hydrogen interstitial (H_i) in amorphous Ga-Zn oxide with Ga:Zn = 5:1, model 1 (174 atoms/cell) by DD-PBE0 + transition-state theory with r2SCAN prefactors (remark: a learned potential made the glass; the activation energy is too high, to judge by measurements) -> activation energy Ea for diffusion of the defect with charge +1 between 100 and 400 °C 1.41 eV, log₁₀(D₀ / cm² s⁻¹) for charge state +1, 100–400 °C -1.4
interstitial H in amorphous Ga2O3, 180-atom sample no. 1 by HSE06 + transition-state theory with r2SCAN prefactors (remark: a learned potential made the glass; the activation energy is too high, to judge by measurements) -> activation energy Ea for diffusion of the defect with charge +1 between 100 and 400 °C 1.45 eV, log₁₀(D₀ / cm² s⁻¹) for charge state +1, 100–400 °C -0.2
V_O in a-InGaZnO₄, model 4 (168 atoms/cell) by DD-PBE0 + transition-state theory with r2SCAN prefactors (remark: a learned potential made the glass; not checked against measurements) -> activation energy Ea for diffusion of the defect with charge +2 between 100 and 400 °C 1.51 eV, log₁₀(D₀ / cm² s⁻¹) for charge state +2, 100–400 °C -1.2
hydrogen interstitial (H_i) in amorphous In-Ga oxide with In:Ga = 1:2, mean over samples by r2SCAN + transition-state theory (remark: a learned potential made the glass; the activation energy is too high, to judge by measurements) -> activation energy Ea for diffusion of the defect with charge +1 between 100 and 400 °C 1.29 eV
V_O defect in amorphous In-Ga oxide, In/Ga = 1/1, model 1 (180 atoms/cell) by HSE06 (relaxed in HSE06) + transition-state theory with r2SCAN prefactors (remark: a learned potential made the glass; not checked against measurements; the highest saddle's energy is only estimated) -> activation energy Ea for diffusion of the defect with charge +2 between 100 and 400 °C 1.37 eV, log₁₀(D₀ / cm² s⁻¹) for charge state +2, 100–400 °C -1.9
V_O defect in amorphous In-Ga oxide, In/Ga = 3/1, model 1 (180 atoms/cell) by r2SCAN + transition-state theory (remark: a learned potential made the glass; not checked against measurements) -> activation energy Ea for diffusion of the defect with charge +2 between 100 and 400 °C 1.38 eV, log₁₀(D₀ / cm² s⁻¹) for charge state +2, 100–400 °C -0.9
interstitial hydrogen in amorphous indium gallium zinc oxide (In:Ga:Zn = 2:3:1), model 6 (174 atoms/cell) by r2SCAN + transition-state theory (remark: a learned potential made the glass; the activation energy is too high, to judge by measurements) -> activation energy Ea for diffusion of the defect with charge +1 between 100 and 400 °C 1.35 eV, log₁₀(D₀ / cm² s⁻¹) for charge state +1, 100–400 °C -2.2
an O vacancy in amorphous In-Zn oxide (In:Zn = 1:3), 153-atom sample no. 3 by DD-PBE0 + transition-state theory with r2SCAN prefactors (remark: a learned potential made the glass; not checked against measurements; the highest saddle's energy is only estimated) -> activation energy Ea for diffusion of the defect with charge +2 between 100 and 400 °C 1.66 eV, log₁₀(D₀ / cm² s⁻¹) for charge state +2, 100–400 °C -1.3
V_O in a-In-Ga-Zn-O (In:Ga:Zn = 2:1:1), model 8 (171 atoms/cell) by HSE06 + transition-state theory with r2SCAN prefactors (remark: a learned potential made the glass; not checked against measurements) -> activation energy Ea for diffusion of the defect with charge +2 between 100 and 400 °C 1.58 eV, log₁₀(D₀ / cm² s⁻¹) for charge state +2, 100–400 °C -2.2
V_O defect in amorphous In-Ga oxide, In/Ga = 1/5, model 5 (180 atoms/cell) by HISS + transition-state theory with r2SCAN prefactors (remark: a learned potential made the glass; not checked against measurements) -> activation energy Ea for diffusion of the defect with charge +2 between 100 and 400 °C 1.68 eV, log₁₀(D₀ / cm² s⁻¹) for charge state +2, 100–400 °C -0.7
V_O in a-In-Ga-Zn-O (In:Ga:Zn = 5:1:6), model 4 (162 atoms/cell) by r2SCAN + transition-state theory (remark: a learned potential made the glass; not checked against measurements) -> activation energy Ea for diffusion of the defect with charge +2 between 100 and 400 °C 1.34 eV, log₁₀(D₀ / cm² s⁻¹) for charge state +2, 100–400 °C -0.9
V_O in a-In-Ga-Zn-O (In:Ga:Zn = 3:2:1), model 6 (174 atoms/cell) by DD-PBE0 + transition-state theory with r2SCAN prefactors (remark: a learned potential made the glass; not checked against measurements) -> activation energy Ea for diffusion of the defect with charge +2 between 100 and 400 °C 1.54 eV, log₁₀(D₀ / cm² s⁻¹) for charge state +2, 100–400 °C 0.9